Simulation summary

Within r2SCAN+rVV10 shifted to the HSE06 gap, C11H15ClN2O3S (P-1, triclinic) is found to have a long-wavelength index of refraction of 1.73, an ε_inf of 2.98, an index of refraction at 589 nm of 1.76, a Δn(λ → ∞) of 0.248, a refractive-index anisotropy at 589 nm of 0.297 and a νd of 25.